DFT results

Task: estimate the PBEsol result for the (010) face of Fe₂Co in Fmmm, orthorhombic (t_film = 9.9 Å).
Answer: specific surface energy 2.74 J m-2

Task: estimate the LDA result for the (101̄0) face of wurtzite aluminum antimonide (t_film = 11.3 Å) (remark: doubtful: it includes the strain energy of another functional's geometry).
Answer: specific surface energy 0.63 J m-2

Task: estimate the MACE-MPA-0 (machine-learned potential) result for the (112̄0) face of 2H delafossite copper aluminum oxide (t_film = 7.1 Å).
Answer: specific surface energy 1.29 J m-2

Q: What does PBEsol give for the (100) surface of CrCoCu in Imm2 (3.7 Å film) (remark: doubtful)?
A: The specific surface energy is 2.80 J m-2.

Task: estimate the SevenNet-l3i5 (machine-learned potential) result for the (111) face of L12 Pd₃Fe (t_film = 8.8 Å).
Answer: specific surface energy 1.29 J m-2

Task: estimate the EAM (force field) result for the (001) face of Ti₂Ag in I4/mmm, tetragonal (t_film = 11.8 Å).
Answer: specific surface energy 1.65 J m-2

Task: estimate the PET-OMat-S (machine-learned potential) result for the (101̄0) face of wurtzite boron nitride (t_film = 6.6 Å).
Answer: specific surface energy -0.58 J m-2

Task: estimate the PBEsol result for the (001) face of Mn₂SiGe in P2₁, monoclinic (t_film = 13.8 Å) (remark: doubtful: it includes the strain energy of another functional's geometry).
Answer: specific surface energy 2.23 J m-2

Task: estimate the PBE result for the (010) face of Al₃P₂As in Imm2, orthorhombic (t_film = 11.7 Å).
Answer: specific surface energy 0.89 J m-2

Task: estimate the PBE result for the (112̄0) face of lithium cobalt oxide in P6₃mc, hexagonal (t_film = 7.1 Å).
Answer: specific surface energy 1.98 J m-2

Task: estimate the LDA result for the (112̄0) face of HfZrNi₂Sn₂ in R3m, rhombohedral (t_film = 4.2 Å).
Answer: specific surface energy 2.04 J m-2

Task: estimate the PBE result for the (110) face of rokühnite (H₄FeO₂Cl₂) (t_film = 17.3 Å).
Answer: specific surface energy 0.09 J m-2

Q: What does r2SCAN give for the (112̄0) face of LaYAl₆ in P6̄m2, hexagonal (t_film = 12.9 Å) (remark: doubtful: it includes the strain energy of another functional's geometry)?
A: The specific surface energy is 1.22 J m-2.

Q: What does PBE give for the (010) face of Ni₂AuAg in C2/m, monoclinic (t_film = 8.3 Å)?
A: The specific surface energy is 1.17 J m-2.

Task: estimate the PBEsol+D3(BJ) result for the (112̄0) face of β-potassium bismuth sulfide (t_film = 4.2 Å).
Answer: specific surface energy 0.56 J m-2

Q: What does r2SCAN give for the (101̄0) face of wurtzite magnesium telluride (t_film = 4.0 Å)?
A: The specific surface energy is 0.30 J m-2.